Computed values

Task: estimate the r²SCAN with HSE06 band edges result for an oxygen interstitial (O_i) in lithium tantalate (Pnma) (remark: further charges may be stable).
Answer: zero-phonon line for electron capture in charge state -1 2.15 eV, Franck–Condon shift for electron capture at charge -1 1.54 eV, average phonon energy for electron capture in charge state -1 69 meV, Huang–Rhys factor S (lower bound, electron capture, q = -1) 22.1 and classical electron capture barrier for charge state -1 0.06 eV

Task: estimate the r²SCAN+rVV10 result for the (001) surface of GeVTe3 (P-1) (ending in 3 Te over Ge).
Answer: surface energy per unit area 0.17 J/m²

Q: What does r²SCAN+rVV10 with HSE06 band edges give for a thulium antisite on the zinc site (TmZn) in ZnTmCsTe3 (Cmcm) (remark: further charges may be stable)?
A: The unpaired electron count excluding 4f shells at charge +1 is 0.00 and the unpaired electron count excluding 4f shells at charge 0 is 1.

Task: estimate the DFT-r2SCAN result for a (1 1 -1) slab of Ga2Cu2SeS3 (C2) (top layer Cu, then GaS2, from the bulk band edges).
Answer: ionisation energy 5.26 eV

Q: What does RPA+ on HSE06's orbitals give for carbon interstitial migration in zinc blende boron arsenide (charge state -2) (remark: In earlier runs, with structures that HSE06 relaxed itself, its barrier was 1.44 eV, so r2SCAN's may not suit this or the later methods; HSE06's own value at that k-point differs by 0.49 eV from that with the cell's usual sampling, so the defect's levels disperse or its state differs; The program warned of gap_may_close; this method missed its lab check)?
A: The diffusion barrier (at least along [0 0 1]) is 1.47 eV.

Task: estimate the r²SCAN with HSE06 band edges result for hydrogen in an interstitial position (H_i) in Sn2MgO5 (Cmcm) (under the most favorable growth conditions for the defect).
Answer: midgap formation energy -0.52 eV

Q: What does r²SCAN+rVV10 with HSE06 band edges give for the selenium vacancy (VSe) in δ-gallium selenide (Wyck. 2b, frac. coords. 1/3 2/3 0.61)?
A: The number of unpaired electrons (q = 0) is 0.00, the number of unpaired electrons (q = -1) is 1 and the number of unpaired electrons (q = -2) is 0.00.

Task: estimate the r²SCAN with HSE06 band edges result for a titanium dopant on a tantalum site (TiTa) in scandium tantalate (Pnc2).
Answer: emission bandwidth at 300 K for electron capture by a center of charge 0 0.69 eV

Q: What does DFT-HSE06 give for a (0 0 1) slab of α-cristobalite silica (top layer O, then Si, from the bulk band edges)?
A: The electron affinity (EA) is 3.29 eV.
In the lab, SiO2 (phase not stated) shows an electron affinity of 0.9 eV.

Q: What does DFT-r2SCAN give for a (0 0 1) slab of TaNd3O7 (C222_1) (top layer O, then O and NdTa, from the bulk band edges) (remark: 4f levels left out)?
A: The electron affinity (EA) is 1.92 eV.

Q: What does r²SCAN with HSE06 band edges give for a cobalt dopant on a magnesium site (CoMg) in InMg2AgS4 (I-42m)?
A: The number of unpaired electrons (q = +1) is 4 and the number of unpaired electrons (q = 0) is 3.

Task: estimate the r²SCAN+rVV10 result for a (1 0 0) slab of C22H34Co2N2O20 (P-1) (top layer O (out of CO), then a half-occupied layer of H, CO, O, a half-occupied layer of H, H, C (out of CO) and C).
Answer: mean of the two principal surface stresses (tension positive) 0.3 N/m